First-principles data

According to r2SCAN on HSE06 geometries, a nearest-neighbor P_Si–F_i pair in 4H-SiC (No. 186) (4H polytype, charge +1, spin 1/2, on the quasi-cubic site of Si, about C1 symmetry, nucleus: Si with 4 C at 1.83 to 1.88 Å, 1.83 Å from the atom with the most spin) (remark: this charge is never the stable one; the isotropic part lacks core polarization) has an isotropic ²⁹Si hyperfine coupling a of 32.8 MHz and an axial ²⁹Si hyperfine coupling b (A∥ = a + 2b) of 0.54 MHz.